{"formula": "amorphous InGaZnO4 bearing OH, reconstructed and then loaded with 5.2 HF per square nanometre", "case": "recoil ejection of Zn(OH2) from the surface, Zn(OH2) kicked collectively along the outward normal, 2 Zn–O + 2 Zn–F bonds to the surface, Zn depth 2.09 Å below the top atom, cell area 1.16 nm², 0 K", "xc": "r2SCAN molecular dynamics", "remark": "not checked against measurements; may be off, as the trajectory didn't conserve energy well; a learned potential made the glass; it's so stretched that it may come apart", "est. post-escape outward K.E. of ZnF(OH2) (recoil energy 14.45 eV) [eV]": 0.32}